Simulation summary

Task: estimate the r²SCAN result for the (110) surface of intermetallic AuIn4 (Ccce, no. 68) (8.5 Å thin film).
Answer: average nearest-neighbor distance 2.833 Å, separation of the film's two opposite outermost atomic planes 6.984 Å and minimum atomic pair distance r_min 2.789 Å

Q: What does GGA-PBEsol give for the (11-20) surface of Si2CGe (P3m1) (6.8 Å film)?
A: The average nearest-neighbor distance is 1.991 Å, the separation of the film's two opposite outermost atomic planes is 6.766 Å and the minimum atomic pair distance r_min is 1.822 Å.

Q: What does GGA-PBEsol give for the (010) surface of In2SnSiO7 (Cm) (13.3 Å film)?
A: The average nearest-neighbor distance is 1.839 Å, the separation of the film's two opposite outermost atomic planes is 12.74 Å and the minimum atomic pair distance r_min is 1.604 Å.

Q: What does GGA-PBEsol give for the (100) surface of titanium gallium antimonide TiGaSb (Fdd2, no. 43) (3.9 Å thin film)?
A: The average nearest-neighbor distance is 2.608 Å, the separation of the film's two opposite outermost atomic planes is 3.299 Å and the minimum atomic pair distance r_min is 2.488 Å.

Task: estimate the GGA-PBE result for the (100) surface of intermetallic Sr2Pb3 (P4/mbm, no. 127) (12.6 Å thin film).
Answer: average nearest-neighbor distance 3.272 Å, separation of the film's two opposite outermost atomic planes 11.05 Å and minimum atomic pair distance r_min 3.114 Å

Task: estimate the GGA-PBEsol result for the (10-10) surface of lithium gallium sulfide LiGaS2 (P-3m1, no. 164) (9.2 Å thin film).
Answer: average nearest-neighbor distance 2.448 Å, separation of the film's two opposite outermost atomic planes 8.265 Å and minimum atomic pair distance r_min 2.351 Å

Q: What does GGA-PBE give for the (10-10) surface of gallium selenide GaSe (P63/mmc, no. 194) (9.8 Å thin film)?
A: The average nearest-neighbor distance is 2.696 Å, the separation of the film's two opposite outermost atomic planes is 8.695 Å and the minimum atomic pair distance r_min is 2.659 Å.

Q: What does GGA-PBE give for the (10-10) surface of NbC (P63/mmc) (10.8 Å film)?
A: The average nearest-neighbor distance is 2.196 Å, the separation of the film's two opposite outermost atomic planes is 9.359 Å and the minimum atomic pair distance r_min is 2.151 Å.

Task: estimate the rev-vdW-DF2 result for a two-dimensional structure of SnGeSeTe (P21/m, no. 11) (4 layers thick).
Answer: average nearest-neighbor distance 2.724 Å, thickness d from the bottommost to the topmost atom 20.27 Å and average interlayer spacing 5.797 Å

Task: estimate the GGA-PBE result for the (100) surface of NbTiO4 (Cmmm) (10.0 Å film).
Answer: average nearest-neighbor distance 1.932 Å, separation of the film's two opposite outermost atomic planes 9.184 Å and minimum atomic pair distance r_min 1.829 Å

Task: estimate the GGA-PBEsol result for the (001) surface of ZrOS (P213, no. 198) (5.7 Å thin film).
Answer: average nearest-neighbor distance 2.111 Å, separation of the film's two opposite outermost atomic planes 4.303 Å and minimum atomic pair distance r_min 1.902 Å

Task: estimate the GGA-PBE result for the (110) surface of intermetallic Rh2CdPb3 (Fmm2, no. 42) (5.0 Å thin film).
Answer: average nearest-neighbor distance 2.697 Å, separation of the film's two opposite outermost atomic planes 5.466 Å and minimum atomic pair distance r_min 2.650 Å